DFT results

C8H16CuF6N4O4V (P2/c) | r2SCAN+rVV10 | per-atom electron population of the occupied F(2p) states: 5.6 | DOS-weighted average of E − E_VBM over occupied F 2p states: -4.63 eV
CsLiBaBr4 (P21/m) | r2SCAN+rVV10 | per-atom electron population of the occupied Cs(5p) states: 6.0 | DOS-weighted average of E − E_VBM over occupied Cs 5p states: -6.63 eV | per-atom electron population of the occupied Ba(5p) states: 6.0 | DOS-weighted average of E − E_VBM over occupied Ba 5p states: -11.33 eV | per-atom electron population of the occupied Br(4p) states: 5.8 | DOS-weighted average of E − E_VBM over occupied Br 4p states: -1.14 eV
Fr2AmF7 (C2/c) | r²SCAN | per-atom electron population of the occupied Am(6d) states: 1.2 | DOS-weighted average of E − E_VBM over occupied Am 6d states: -2.91 eV | per-atom electron population of the occupied Am(5f) states: 5.4 | DOS-weighted average of E − E_VBM over occupied Am 5f states: -1.56 eV | per-atom electron population of the occupied F(2p) states: 5.5 | DOS-weighted average of E − E_VBM over occupied F 2p states: -1.60 eV
HfZr2Ni2Pd2Sb4 (Pm) | r²SCAN | per-atom electron population of the occupied Hf(5d) states: 3.0 | E_F-referenced center of mass of the occupied Hf 5d partial DOS: -2.86 eV | per-atom electron population of the occupied Zr(4d) states: 3.2 | E_F-referenced center of mass of the occupied Zr 4d partial DOS: -2.60 eV | per-atom electron population of the occupied Ni(3d) states: 8.9 | E_F-referenced center of mass of the occupied Ni 3d partial DOS: -2.26 eV
La2Ir5Ge3 (Ibam) | r²SCAN | per-atom electron population of the occupied La(5d) states: 2.1 | E_F-referenced center of mass of the occupied La 5d partial DOS: -3.03 eV | per-atom electron population of the occupied La(4f) states: 0.2 | E_F-referenced center of mass of the occupied La 4f partial DOS: -2.07 eV | per-atom electron population of the occupied Ir(5d) states: 8.0 | E_F-referenced center of mass of the occupied Ir 5d partial DOS: -2.96 eV
FrY(CO3)2 (C2/c) | r²SCAN | per-atom electron population of the occupied Y(4d) states: 1.1 | DOS-weighted average of E − E_VBM over occupied Y 4d states: -3.94 eV | per-atom electron population of the occupied C(2p) states: 1.4 | DOS-weighted average of E − E_VBM over occupied C 2p states: -6.05 eV | per-atom electron population of the occupied O(2p) states: 4.8 | DOS-weighted average of E − E_VBM over occupied O 2p states: -3.04 eV
CuZn3 (Pmmn) | r²SCAN | per-atom electron population of the occupied Cu(3d) states: 9.8 | E_F-referenced center of mass of the occupied Cu 3d partial DOS: -3.52 eV | per-atom electron population of the occupied Zn(3d) states: 10 | E_F-referenced center of mass of the occupied Zn 3d partial DOS: -7.93 eV
BaPtCuAl5 (Imm2) | r²SCAN | per-atom electron population of the occupied Ba(5p) states: 5.9 | E_F-referenced center of mass of the occupied Ba 5p partial DOS: -13.35 eV | per-atom electron population of the occupied Pt(5d) states: 9.1 | E_F-referenced center of mass of the occupied Pt 5d partial DOS: -4.52 eV | per-atom electron population of the occupied Cu(3d) states: 9.7 | E_F-referenced center of mass of the occupied Cu 3d partial DOS: -4.04 eV
LaEu3Si4 (Pmm2) | r²SCAN | per-atom electron population of the occupied La(5d) states: 2.2 | E_F-referenced center of mass of the occupied La 5d partial DOS: -2.05 eV | per-atom electron population of the occupied La(4f) states: 0.1 | E_F-referenced center of mass of the occupied La 4f partial DOS: -1.61 eV | per-atom electron population of the occupied Eu(5d) states: 1.7 | E_F-referenced center of mass of the occupied Eu 5d partial DOS: -2.35 eV
Bi2MgMnO6 (R3) | r2SCAN+U | per-atom electron population of the occupied Bi(6s) states: 1.8 | DOS-weighted average of E − E_VBM over occupied Bi 6s states: -8.36 eV | per-atom electron population of the occupied Bi(6p) states: 1.3 | DOS-weighted average of E − E_VBM over occupied Bi 6p states: -3.62 eV | per-atom electron population of the occupied Mn(3d) states: 4.8 | DOS-weighted average of E − E_VBM over occupied Mn 3d states: -4.06 eV
Hf3Ir2Zn (P4/mmm) | r²SCAN | per-atom electron population of the occupied Hf(5d) states: 3.1 | E_F-referenced center of mass of the occupied Hf 5d partial DOS: -3.22 eV | per-atom electron population of the occupied Ir(5d) states: 8.0 | E_F-referenced center of mass of the occupied Ir 5d partial DOS: -3.65 eV | per-atom electron population of the occupied Zn(3d) states: 9.9 | E_F-referenced center of mass of the occupied Zn 3d partial DOS: -7.72 eV
La2Cu2O5 (Pbam) | r²SCAN | per-atom electron population of the occupied O(2p) states: 4.9 | DOS-weighted average of E − E_VBM over occupied O 2p states: -3.32 eV
C18H16FN (P-1) | r2SCAN+rVV10 | per-atom electron population of the occupied C(2p) states: 2.8 | DOS-weighted average of E − E_VBM over occupied C 2p states: -5.19 eV | per-atom electron population of the occupied H(1s) states: 0.7 | DOS-weighted average of E − E_VBM over occupied H 1s states: -6.17 eV | per-atom electron population of the occupied N(2p) states: 3.7 | DOS-weighted average of E − E_VBM over occupied N 2p states: -5.28 eV
PdPt3As (Cmcm) | r²SCAN | per-atom electron population of the occupied As(4p) states: 3.3 | E_F-referenced center of mass of the occupied As 4p partial DOS: -5.92 eV
Pb2As3O6Cl (Pnma) | r2SCAN+rVV10 | per-atom electron population of the occupied As(4p) states: 1.7 | DOS-weighted average of E − E_VBM over occupied As 4p states: -3.93 eV | per-atom electron population of the occupied O(2p) states: 4.9 | DOS-weighted average of E − E_VBM over occupied O 2p states: -3.33 eV | per-atom electron population of the occupied Cl(3p) states: 5.6 | DOS-weighted average of E − E_VBM over occupied Cl 3p states: -1.59 eV
Zr4RhZn (I422) | r²SCAN | per-atom electron population of the occupied Zr(4d) states: 3.1 | E_F-referenced center of mass of the occupied Zr 4d partial DOS: -1.40 eV | per-atom electron population of the occupied Rh(4d) states: 8.4 | E_F-referenced center of mass of the occupied Rh 4d partial DOS: -3.05 eV | per-atom electron population of the occupied Zn(3d) states: 9.9 | E_F-referenced center of mass of the occupied Zn 3d partial DOS: -7.32 eV